Computed values

ωB97X-D3(BJ) predicts that gaseous P(O)H⁺ (doublet, cation of: hydridooxophosphorus) has a Hirshfeld charge on the P atom of 0.87 e, a Hirshfeld charge on the O atom of -0.04 e, a Hirshfeld charge on the H atom of 0.17 e, a Hirshfeld spin population on the P atom of 0.39, a Hirshfeld spin population on the O atom of 0.41 and a Hirshfeld spin population on the H atom of 0.20.
r2SCAN+rVV10//rev-vdW-DF2 gives the AlIr (211) surface (space group Pm-3m) (remark: not checked against measurements) a work function of 4.68 eV.
ωB97M-V//ωB97X-D3(BJ) gives gaseous SnH(OH2) (name: aquahydridotin) (remark: not checked against measurements) an adiabatic ionization energy of 6.19 eV.
transition-state theory on optB88-vdW//r2SCAN+rVV10 gives the reaction SiPh(OMe)3 → SiPh(OMe)2* + OMe* (SiPh(OMe)3 = trimethoxy(phenyl)silane) on bare (100) face of TiN (surface cell area 1.16 nm², p = 10 Pa) (remark: r2SCAN+rVV10 missed its lab check on sticking probabilities; crowded by its periodic images; the product can fall back, so it assumes a further step that takes 1 s) a log10 of the net rate per site in s⁻¹, ignoring competing reactions (150 °C) of -2.8, a log10 of the net rate per site in s⁻¹, ignoring competing reactions (250 °C) of -1.9, a log10 of the net rate per site in s⁻¹, ignoring competing reactions (350 °C) of -2.1 and a log10 of the net rate per site in s⁻¹, ignoring competing reactions (450 °C) of -4.0.
HSE06 on r2SCAN geometries predicts that a hydroxyl's H at interstitial H (charge -1; with two electrons trapped on metals) in amorphous In-Ga-Zn-O (In:Ga:Zn = 4:1:1) (remark: such values missed their lab check, which had only other elements; a learned potential made the glass; some sites may ionize in a larger cell; some sites aren't minima in HSE06; some sites include a lasting rearrangement of the glass; most sites are probably less stable than at charge +1) has a size of the quadrupole coupling C_Q of ²H (mean over 16 sites) of 0.240 MHz, a size of the quadrupole coupling C_Q of ²H (lowest of 16 sites) of 0.151 MHz, a size of the quadrupole coupling C_Q of ²H (highest of 16 sites) of 0.296 MHz, a scatter (1σ) of the size of the quadrupole coupling C_Q of ²H (over 16 sites) of 0.045 MHz, a size of the quadrupole coupling C_Q of ²H (mean over the 3 sites where its O is bonded to 2 In) of 0.226 MHz and a size of the quadrupole coupling C_Q of ²H (mean over the 3 sites where its O is bonded to 2 In and 1 Zn) of 0.202 MHz.
HSE06-D3(BJ)//r2SCAN+rVV10 gives the reaction O-[C3H9Si]* + HfI4 → O-HfI3* + [C3H9Si]I at a full inhibitor layer of (dimethylamino)trimethylsilane (bound by SiMe3(NMe2) + H* → SiC3H9* + C2H7N; 2.8 per nm²), less one molecule per cell, on amorphous SiO2 with 4.1 OH per nm² (1.45 nm² cell) (remark: not checked against measurements; an unconfirmed saddle; one patch of a glass that a learned potential made; the slab has a lower form) a transition-state energy (relative to the separated reactants) of 1.29 eV and an activation barrier (from the adsorbed state) of 2.31 eV.
HSE06 hybrid DFT gives substitutional defect Zr_Mo in an unsupported 2H-MoS2 sheet one monolayer thick (remark: such values missed their lab check) a transition level above valence band (-1/-2) of 1.83 eV, a transition level below conduction band (-1/-2) of 0.40 eV and a transition level relative to the vacuum level (-1/-2) of -4.55 eV.
DFT (PBEsol) gives monoclinic (P21/c) ZrO2 with Al on 6.25% and Ge on 3.12% of cation sites and compensating vacancies on 1.56% of O sites (unstressed, disorder represented by a single Zr29Al2GeO63 quasirandom cell) (remark: not checked against measurements) a shortest edge of the pseudocubic cell of 5.098 Å, a middle edge of the pseudocubic cell of 5.152 Å and a longest edge of the pseudocubic cell of 5.311 Å.